First-principles data

## amorphous Ga-Zn oxide (Ga:Zn = 1:5), O atom (bonded to 4 Zn; 3.17 Å from the defect) at an O vacancy (charge +2; the missing O was bonded to 1 Ga and 2 Zn; nearest metals Zn at 2.2 Å, Zn at 2.3 Å, Ga at 2.7 Å, Ga at 3.1 Å and Zn at 3.3 Å)
DFT (r2SCAN) results
remark: such values missed their lab check; a learned potential made the glass; includes a lasting rearrangement of the glass
¹⁷O quadrupolar coupling constant C_Q: -2.01 MHz
EFG tensor asymmetry: 0.54

## amorphous InGaZnO4 (cooled at 3 K/ps), O atom (bonded to 2 In and 2 Ga; to 2 In and 1 Ga without the defect; 3.41 Å from the defect) at an O vacancy with one H 4.4 Å away (charge +1; as H on metal; the missing O was bonded to 2 Ga and 1 Zn; the metals nearest to the vacant site are Ga at 1.8 Å, Ga at 2.0 Å, Zn at 2.7 Å, Zn at 2.9 Å and Zn at 3.2 Å)
HSE06 on r2SCAN geometries results
remark: such values missed their lab check; a learned potential made the glass
¹⁷O quadrupolar coupling constant C_Q: -2.37 MHz

## a-InGaO (In:Ga = 2:1), O atom (bonded to 3 In and 1 Ga at 2.00 to 2.20 Å), quenched, defect-free, sample ID 6
DFT (r2SCAN) results
remark: such values missed their lab check; a learned potential made the glass
¹⁷O quadrupolar coupling constant C_Q: -1.76 MHz
EFG tensor asymmetry: 0.82

## a-InGaO (In:Ga = 1:1), O atom (bonded to 2 In and 1 Ga; 3.99 Å from the defect) at interstitial H (charge +1; as a hydroxyl; nearest metals Ga at 2.4 Å, In at 2.6 Å, In at 2.6 Å, In at 2.7 Å and In at 2.9 Å)
LAK on r2SCAN geometries results
remark: such values missed their lab check; a learned potential made the glass
¹⁷O quadrupolar coupling constant C_Q: 5.04 MHz